Simulation summary

When AsMn3S2 (Immm) is calculated with DFT (r2SCAN), the magnetization M is 0.00 Bohr magnetons per atom. We ran DFT (r2SCAN) on Tl3VSe4 (I-43m) and found that its ρ is 6.79 g/cm³, its energy relative to competing phases is -64 meV/atom and its cohesive energy is 3.29 eV/atom. We ran r2SCAN+U on MoO6W (P-1) and found that its modulus of rigidity (G) is 47.4 GPa and its Young's modulus is 100 GPa. We ran DFT (r2SCAN) on AsSTmZn (R-3m) (remark: 4f levels left out) and found that its calculated E_g^dir is 0.77 eV. When GeLi2O6Te (P-31c) is calculated with DFT (r2SCAN), the magnetization M is 0.00 Bohr magnetons per atom. We ran DFT (r2SCAN) on CuF2K (I4_1/amd) and found that its ρ is 3.58 g/cm³, its energy relative to competing phases is 231 meV/atom and its cohesive energy is 3.63 eV/atom. When EuNi2Ge2 (I4/mmm) is calculated with DFT (r2SCAN), the bulk elastic modulus is 95 GPa. We ran DFT (r2SCAN) on CuInSc (P-62m) and found that its magnetization M is 0.00 Bohr magnetons per atom. We ran DFT (r2SCAN) on MgPtAu4 (P-6) and found that its modulus of rigidity (G) is 30 GPa and its Young's modulus is 84 GPa. We ran r2SCAN+rVV10 on NaP2Pd4 (Cmmm) and found that its V/N is 15.5 Å3/atom. When AsCdHgI (P2/m) is calculated with r2SCAN+rVV10, the ρ is 6.48 g/cm³, the energy relative to competing phases is 20 meV/atom and the cohesive energy is 1.95 eV/atom. When MgO4TiZn (P4_322) is calculated with DFT (r2SCAN), the ρ is 4.49 g/cm³, the energy relative to competing phases is -8 meV/atom and the cohesive energy is 5.54 eV/atom.